Calculated properties

beta-gallium(III) oxide(100) surface (C2/m, #12), 12.1 Å thick by PET-OMat-S+D3(BJ) (machine-learned potential) => specific surface energy 0.73 J/m2
WC-type ZrS (P-6m2), (11-20) surface, 8.6 Å film by PBE => specific surface energy 1.69 J/m2
corundum-type indium(III) oxide(0001) surface, 12.3 Å thick by PBEsol => specific surface energy 1.27 J/m2
B11 CuTi(101) surface, 16.6 Å thick by EAM (force field) => specific surface energy 1.65 J/m2
LiAgF2 (P63/mmc), (11-20) surface, 4.4 Å film by PBEsol => specific surface energy 0.57 J/m2
fcc silver(001) surface, 10.1 Å thick by LDA (remark: doubtful: it includes the strain energy of another functional's geometry) => specific surface energy 1.27 J/m2 [lab value: Ag (Fm-3m): mean surface energy 1.14 J/m² (crystal-vapour)]
NbTa2CN2(010) surface (Amm2, #38), 18.5 Å thick by PBE => specific surface energy 3.13 J/m2
PtHfSi(010) surface (Pnma, #62), 7.8 Å thick by PET-OMat-S (machine-learned potential) => specific surface energy 2.13 J/m2
Ga2NP(11-20) surface (P3m1, #156), 7.1 Å thick by RPBE (remark: doubtful: it includes the strain energy of another functional's geometry) => specific surface energy 0.22 J/m2
GaInSb2(11-20) surface (P3m1, #156), 4.5 Å thick by PBE+D3 (remark: doubtful: it includes the strain energy of another functional's geometry) => specific surface energy 0.41 J/m2
Co2SbAsSe2 (P21), (001) surface, 5.8 Å film by PET-OMat-S (machine-learned potential) => specific surface energy 0.64 J/m2
Al6TaTi(010) surface (C2/m, #12), 7.6 Å thick by PBEsol => specific surface energy 2.09 J/m2
CaSnO3 (R-3), (0001) surface, 5.1 Å film by PBEsol => specific surface energy 0.82 J/m2
hafnia (HfO2) (P4_2/nmc, #137), (100) surface, 8.9 Å thick by PBEsol => specific surface energy 1.62 J/m2
PtTiSi2(010) surface (Pmc2_1, #26), 13.3 Å thick by optB86b-vdW (remark: doubtful: it includes the strain energy of another functional's geometry) => specific surface energy 1.83 J/m2
Ag4SeTe(010) surface (Pc, #7), 4.3 Å thick by PBEsol+D3(BJ) (remark: doubtful: it includes the strain energy of another functional's geometry) => specific surface energy 0.88 J/m2
B20 nickel monosilicide(001) surface (P2_13, #198), 8.9 Å thick by MACE-MPA-0 (machine-learned potential) => specific surface energy 1.24 J/m2
LiCuIn4 (I422), (100) surface, 10.1 Å film by PBE => specific surface energy 0.51 J/m2
potassium bismuth sulfide (KBiS2) (R-3m, #166), (11-20) surface, 6.2 Å thick by r²SCAN => specific surface energy 0.58 J/m2
ScTlCaN2(11-20) surface (R3m, #160), 3.4 Å thick by PET-OMAD-S (machine-learned potential) => specific surface energy 1.12 J/m2
cubic gallium arsenide(110) surface, 4.0 Å thick by PBE+D3(BJ) => specific surface energy 0.67 J/m2 [lab value: surface energy 0.86 J/m² (zinc-blende, (110) face)]
WHfO4(010) surface (Cmmm, #65), 6.9 Å thick by r²SCAN => specific surface energy 0.99 J/m2
orthorhombic copper germanium selenide(010) surface, 5.9 Å thick by r2SCAN+rVV10 (remark: doubtful: it includes the strain energy of another functional's geometry) => specific surface energy 0.46 J/m2
L12 Ni3Mn (Pm-3m), (111) surface, 4.0 Å film by PBE (remark: doubtful: it includes the strain energy of another functional's geometry) => specific surface energy 2.00 J/m2
Al3B2P5 (Imm2), (100) surface, 3.6 Å film by PBE => specific surface energy 0.65 J/m2
Cu2Sb (P4/nmm), (100) surface, 4.0 Å film by PET-MAD-S 1.6 (machine-learned potential) => specific surface energy 0.72 J/m2
VTiGeSi3(100) surface (C2, #5), 6.3 Å thick by PET-OMAD-S (machine-learned potential) => specific surface energy 1.98 J/m2
PdIrGe(100) surface (P4/nmm, #129), 3.9 Å thick by PBE => specific surface energy 1.40 J/m2
Al2B3N5 (C2), (100) surface, 9.4 Å film by PBE (remark: doubtful: it includes the strain energy of another functional's geometry) => specific surface energy 2.29 J/m2
PtIrGe2(010) surface (Pmc2_1, #26), 18.8 Å thick by PBE => specific surface energy 1.58 J/m2
copper indium oxide (CuInO2) (P3m1, #156), (11-20) surface, 7.0 Å thick by PBE => specific surface energy 0.52 J/m2
SrCaPt2Cd (Imm2), (010) surface, 5.8 Å film by PBEsol => specific surface energy 0.99 J/m2